Computed values

Formula; Space group; System; Functional; Remark; Result
silicon; -; Nᵢ–S_Si center, charge +1, Cs symmetry, atom: the defect's N, with 3 Si as neighbours; r2SCAN; -; "largest wavenumber from the one-atom partial Hessian (rest of the lattice frozen) 954 cm⁻¹; second-highest vibrational wavenumber from the single-atom partial Hessian (all other atoms frozen) 580 cm⁻¹; single-atom vibrational frequency in the softest direction with all other atoms frozen 250 cm⁻¹"
monoclinic hafnia; -; Sn_Hf–Si_Hf center, charge 0, C1 symmetry, atom: the defect's Si, with 4 O as neighbours; r2SCAN; -; "largest wavenumber from the one-atom partial Hessian (rest of the lattice frozen) 640 cm⁻¹; second-highest vibrational wavenumber from the single-atom partial Hessian (all other atoms frozen) 612 cm⁻¹; single-atom vibrational frequency in the softest direction with all other atoms frozen 506 cm⁻¹"
monoclinic gallium(III) oxide; -; Oᵢ–Ti_Ga center, charge +1, at a 6-fold site of Ga and a 3-fold site of O, C1 symmetry, atom: the defect's O, with 1 O, 1 Ti and 1 Ga as neighbours; r2SCAN; -; "largest wavenumber from the one-atom partial Hessian (rest of the lattice frozen) 608 cm⁻¹; second-highest vibrational wavenumber from the single-atom partial Hessian (all other atoms frozen) 423 cm⁻¹; single-atom vibrational frequency in the softest direction with all other atoms frozen 304 cm⁻¹"
α-quartz SiO2; P3221; C on Si's site next to Ge on Si's site, charge 0, C1 symmetry, atom: the defect's C, with 4 O as neighbours; r2SCAN; -; "largest wavenumber from the one-atom partial Hessian (rest of the lattice frozen) 980 cm⁻¹; second-highest vibrational wavenumber from the single-atom partial Hessian (all other atoms frozen) 927 cm⁻¹; single-atom vibrational frequency in the softest direction with all other atoms frozen 909 cm⁻¹"
sinoite (disilicon dinitride oxide); -; O_N–N_O center, charge 0, C1 symmetry, atom: the defect's N, with 2 Si as neighbours; r2SCAN; -; "largest wavenumber from the one-atom partial Hessian (rest of the lattice frozen) 1216 cm⁻¹; second-highest vibrational wavenumber from the single-atom partial Hessian (all other atoms frozen) 444 cm⁻¹; single-atom vibrational frequency in the softest direction with all other atoms frozen 304 cm⁻¹"
4H-SiC; P63mc; F on C's site next to a vacancy of Si, 4H polytype, charge -3, C1 symmetry, atom: the defect's F, with 1 Si as neighbours; PBEsol at r²SCAN's lattice; -; largest wavenumber from the one-atom partial Hessian (rest of the lattice frozen) 591 cm⁻¹
beta-Si3N4; P63/m; C on Si's site next to a vacancy of N, charge -2, C1 symmetry, atom: the defect's C, with 2 N and 1 Si as neighbours; PBEsol at r²SCAN's lattice; further local modes may be missing; largest wavenumber from the one-atom partial Hessian (rest of the lattice frozen) 869 cm⁻¹
magnesia; -; Hᵢ–Hᵢ center, charge 0, C3v symmetry, atom: the other of the defect's two H, with 1 H and 3 Mg as neighbours; r2SCAN; "the structure may be metastable in r2SCAN; the structure changed as it relaxed"; "largest wavenumber from the one-atom partial Hessian (rest of the lattice frozen) 2136 cm⁻¹; second-highest vibrational wavenumber from the single-atom partial Hessian (all other atoms frozen) 1515 cm⁻¹; single-atom vibrational frequency in the softest direction with all other atoms frozen 1511 cm⁻¹"
gallium(III) nitride; -; Si_N, charge -1, C3v symmetry, atom: the defect's Si, with 4 Ga as neighbours; r2SCAN; -; "largest wavenumber from the one-atom partial Hessian (rest of the lattice frozen) 482 cm⁻¹; second-highest vibrational wavenumber from the single-atom partial Hessian (all other atoms frozen) 474 cm⁻¹; single-atom vibrational frequency in the softest direction with all other atoms frozen 470 cm⁻¹"
baddeleyite (zirconium dioxide); -; Si_Zr–C_O center, charge +4, at a 3-fold site of O, C1 symmetry, atom: the defect's C, with 2 O and 1 Si as neighbours; r2SCAN; -; "largest wavenumber from the one-atom partial Hessian (rest of the lattice frozen) 1255 cm⁻¹; second-highest vibrational wavenumber from the single-atom partial Hessian (all other atoms frozen) 1149 cm⁻¹; single-atom vibrational frequency in the softest direction with all other atoms frozen 609 cm⁻¹"
InGaZnO4; P2/m; N on O's site next to N on O's site, Ga and Zn ordered in rows, charge +2, C1 symmetry, atom: the other of the defect's two N, with 1 N, 1 Ga and 2 Zn as neighbours; r2SCAN; the ground state's spin is unsure; "largest wavenumber from the one-atom partial Hessian (rest of the lattice frozen) 974 cm⁻¹; second-highest vibrational wavenumber from the single-atom partial Hessian (all other atoms frozen) 454 cm⁻¹; single-atom vibrational frequency in the softest direction with all other atoms frozen 398 cm⁻¹"
HfZrO4; Pc; C on O's site next to Si on Hf's site, polar orthorhombic phase, Hf and Zr in alternate (001) planes, charge +4, at a 4-fold site of O, C1 symmetry, atom: the defect's Si, with 4 O, 1 C and 1 Zr as neighbours; r2SCAN; -; "largest wavenumber from the one-atom partial Hessian (rest of the lattice frozen) 676 cm⁻¹; second-highest vibrational wavenumber from the single-atom partial Hessian (all other atoms frozen) 624 cm⁻¹; single-atom vibrational frequency in the softest direction with all other atoms frozen 445 cm⁻¹"